| Crystal | System | Functional | Remark | Result |
|---|---|---|---|---|
| a-InGaZnO (In:Ga:Zn = 1:3:6) | O atom (bonded to 2 Ga and 2 Zn; 3.00 Å from the defect) at an O vacancy holding one H (charge -1; as H on metal; the missing O was bonded to 1 In, 1 Ga and 2 Zn; nearest metals Zn at 1.9 Å, Zn at 2.0 Å, Ga at 2.0 Å, In at 2.2 Å and Zn at 2.8 Å) | HSE06 on r²SCAN geometries | such values missed their lab check; a learned potential made the glass; it may ionize in a larger cell; metals trap two of the electrons, and in HSE06 such forms are almost never as stable as charge +1 | C_Q(¹⁷O) 3.89 MHz |
| a-InGaZnO (In:Ga:Zn = 5:1:3) | O atom (bonded to 2 In and 2 Zn; 2.92 Å from the defect) at two interstitial H from a split H2 (charge 0; as one H on metal and a hydroxyl; the metals nearest to either H are Zn at 1.7 Å, Zn at 2.0 Å, In at 2.5 Å, In at 2.6 Å and In at 2.6 Å) | HSE06 on r²SCAN geometries | such values missed their lab check; a learned potential made the glass | C_Q(¹⁷O) 3.76 MHz |
| a-InGaZnO (In:Ga:Zn = 4:1:1) | O atom (bonded to 2 In and 1 Ga; 2.71 Å from the defect) at interstitial H (charge +1; as a hydroxyl; nearest metals Ga at 2.3 Å, Ga at 2.6 Å, In at 2.7 Å, Zn at 3.2 Å and In at 3.2 Å) | r2SCAN | such values missed their lab check; a learned potential made the glass | C_Q(¹⁷O) 3.38 MHz; electric field gradient asymmetry parameter 0.37 |
| amorphous Ga-Zn oxide (Ga:Zn = 1:1) | O atom (bonded to 1 Ga and 2 Zn; 3.70 Å from the defect) at an O vacancy holding one H (charge -1; as H on metal; the missing O was bonded to 2 Ga and 1 Zn; nearest metals Ga at 1.4 Å, Ga at 2.0 Å, Zn at 2.0 Å, Ga at 3.3 Å and Ga at 3.5 Å) | r2SCAN | such values missed their lab check; a learned potential made the glass; metals trap two of the electrons; includes a lasting rearrangement of the glass | C_Q(¹⁷O) 4.11 MHz; electric field gradient asymmetry parameter 0.70 |
| amorphous In-Ga-O with In:Ga = 2:1 | O atom (bonded to 1 In and 2 Ga at 1.82 to 2.08 Å), pristine, quenched model 7 | r²SCAN with semicore states | such values missed their lab check; a learned potential made the glass | C_Q(¹⁷O) 6.01 MHz |
| a-InGaZnO (In:Ga:Zn = 2:3:1) | O atom (bonded to 1 In, 1 Ga and 2 Zn; 2.39 Å from the defect) at interstitial H (charge +1; as a hydroxyl; nearest metals Zn at 2.5 Å, In at 2.7 Å, Zn at 2.7 Å, In at 2.8 Å and Ga at 3.1 Å) | LAK on r²SCAN geometries | such values missed their lab check; a learned potential made the glass; includes a lasting rearrangement of the glass | C_Q(¹⁷O) -2.91 MHz |
| a-Ga₂O₃ | O atom (bonded to 3 Ga; 2.72 Å from the defect) at an O vacancy holding two H (charge +2; as one H on metal and a hydroxyl; the missing O was bonded to 3 Ga; nearest metals Ga at 1.8 Å, Ga at 1.9 Å, Ga at 2.3 Å, Ga at 3.0 Å and Ga at 3.7 Å) | LAK on r²SCAN geometries | such values missed their lab check; a learned potential made the glass | C_Q(¹⁷O) 4.44 MHz |
| amorphous Ga-Zn-O with Ga:Zn = 2:1 | O atom (bonded to 1 Ga and 2 Zn; 2.87 Å from the defect) at an O vacancy (charge 0; the missing O was bonded to 2 Ga and 2 Zn; nearest metals Ga at 1.6 Å, Ga at 1.8 Å, Zn at 2.5 Å, Zn at 2.6 Å and Zn at 2.8 Å) | LAK on r²SCAN geometries | such values missed their lab check; a learned potential made the glass | C_Q(¹⁷O) 5.08 MHz |
| amorphous In-Zn oxide (In:Zn = 1:2) | O atom (bonded to 1 In and 3 Zn; 3.65 Å from the defect) at interstitial H (charge +1; as a hydroxyl; nearest metals Zn at 2.5 Å, Zn at 2.5 Å, Zn at 2.7 Å, Zn at 2.7 Å and In at 2.8 Å) | HSE06 on r²SCAN geometries | such values missed their lab check; a learned potential made the glass | C_Q(¹⁷O) -2.37 MHz |
| a-InGaZnO (In:Ga:Zn = 2:1:3) | O atom (bonded to 2 Ga and 2 Zn at 1.84 to 2.14 Å), pristine, quenched model 7 | LAK on r²SCAN geometries | such values missed their lab check; a learned potential made the glass; the sign means little, as η is near 1 | C_Q(¹⁷O) -2.74 MHz |
| amorphous Ga-Zn-O with Ga:Zn = 1:5 | O atom (bonded to 1 Ga and 3 Zn; 3.23 Å from the defect) at interstitial H (charge +1; as a hydroxyl; nearest metals Zn at 2.4 Å, Ga at 2.5 Å, Zn at 2.6 Å, Zn at 2.6 Å and Zn at 2.8 Å) | r2SCAN | such values missed their lab check; a learned potential made the glass; includes a lasting rearrangement of the glass | C_Q(¹⁷O) 2.38 MHz; electric field gradient asymmetry parameter 0.87 |
| amorphous Ga-Zn oxide (Ga:Zn = 5:1) | O atom (bonded to 3 Ga at 1.78 to 1.92 Å), defect-free, quenched sample 5 | r²SCAN with semicore states | such values missed their lab check; a learned potential made the glass | C_Q(¹⁷O) 4.53 MHz |
| amorphous In-Ga oxide (In:Ga = 1:5) | O atom (bonded to 1 In and 2 Ga; 2.81 Å from the defect) at an O vacancy holding one H (charge -1; as H on metal; the missing O was bonded to 3 Ga; nearest metals Ga at 1.8 Å, Ga at 1.8 Å, Ga at 2.0 Å, Ga at 3.3 Å and Ga at 3.6 Å) | HSE06 on r²SCAN geometries | such values missed their lab check; a learned potential made the glass; metals trap two of the electrons, and in HSE06 such forms are almost never as stable as charge +1 | C_Q(¹⁷O) 5.23 MHz |
| amorphous In-Zn oxide (In:Zn = 1:5) | O atom (bonded to 4 Zn; 2.97 Å from the defect) at an O vacancy (charge 0; the missing O was bonded to 4 Zn; nearest metals Zn at 1.7 Å, Zn at 1.7 Å, Zn at 1.8 Å, Zn at 2.4 Å and Zn at 3.2 Å) | HSE06 on r²SCAN geometries | such values missed their lab check; a learned potential made the glass | C_Q(¹⁷O) -1.42 MHz |
| amorphous In-Ga oxide (In:Ga = 3:1) | O atom (bonded to 2 In and 2 Ga at 1.94 to 2.37 Å), defect-free, quenched sample 8 | LAK on r²SCAN geometries | such values missed their lab check; a learned potential made the glass | C_Q(¹⁷O) -3.20 MHz |
| a-InGaZnO (In:Ga:Zn = 1:4:1) | O atom (bonded to 1 In and 2 Ga; 3.11 Å from the defect) at interstitial H (charge -1; as a hydroxyl; nearest metals Ga at 2.2 Å, Ga at 2.7 Å, Ga at 2.7 Å, Ga at 2.8 Å and In at 3.0 Å) | HSE06 on r²SCAN geometries | such values missed their lab check; a learned potential made the glass; metals trap two of the electrons, and in HSE06 such forms are almost never as stable as charge +1; includes a lasting rearrangement of the glass | C_Q(¹⁷O) 4.83 MHz |